Simulation summary

rev-vdW-DF2 predicts that a 4-atom Mg cluster on bare GaAs(110) (lowest form found, unreacted with the surface) (remark: the same calculation in r2SCAN+rVV10 missed its lab check; may include a change of the surface itself; a larger cell may hold a lower, longer shape; the flat form isn't level) has a single-atom removal energy, referenced to an isolated adatom on the surface of -0.20 eV.
PBEsol predicts that Nb_4 on α-Al2O3(0001) with 15.3 μ-OH per nm² (hydroxylated surface) (lowest form found, unreacted with the surface) (remark: the same calculation in r2SCAN+rVV10 missed its lab check; may include a change of the surface itself; rests on an intact structure that is metastable against reacting with the surface) has a single-atom removal energy, referenced to an isolated adatom on the surface of 4.50 eV.
rev-vdW-DF2 gives a 4-atom Fe cluster on bare β-Si3N4(0001) (lowest form found, unreacted with the surface) (remark: the same calculation in r2SCAN+rVV10 missed its lab check; an atom lies within the surface; includes a change of depth between the clusters; the surface is metastable, as it has a lower form) a single-atom removal energy, referenced to an isolated adatom on the surface of -0.12 eV.
PBEsol predicts that a 6-atom In cluster on α-cristobalite SiO2(101) with 2.4 OSiMe3 and 2.4 OH per nm² (lowest form found, unreacted with the surface) (remark: the same calculation in r2SCAN+rVV10 missed its lab check; an atom lies within the surface; may include a change of the surface itself; includes the cost of raising sunken adatoms to the surface; rests on an intact structure that is metastable against reacting with the surface) has a single-atom removal energy, referenced to an isolated adatom on the surface of 2.17 eV.
RPBE gives Sb_6 cluster on the clean distorted cubic TaN(100) surface (lowest form found, unreacted with the surface) (remark: the same calculation in r2SCAN+rVV10 missed its lab check; a larger cell may hold a lower, longer shape; a cluster reacted with the surface in this method; a soft, vacancy-free slab, unlike the real crystal) a single-atom removal energy, referenced to an isolated adatom on the surface of 0.76 eV.
RPBE predicts that Mn3/Al(111) (lowest form found, unreacted with the surface) (remark: the same calculation in r2SCAN+rVV10 missed its lab check; rests on an intact structure that is metastable against reacting with the surface) has a single-atom removal energy, referenced to an isolated adatom on the surface of 0.90 eV.
PBEsol predicts that Rh_4 cluster on the clean m-WO3(001) surface (lowest form found, unreacted with the surface) (remark: the same calculation in r2SCAN+rVV10 missed its lab check; an atom lies within the surface) has a single-atom removal energy, referenced to an isolated adatom on the surface of 1.13 eV.
PBEsol predicts that a 5-atom Fe cluster on the bare MgO(100) surface (lowest form found, unreacted with the surface) (remark: the same calculation in r2SCAN+rVV10 missed its lab check; a larger cell may hold a lower, longer shape) has a single-atom removal energy, referenced to an isolated adatom on the surface of 2.58 eV.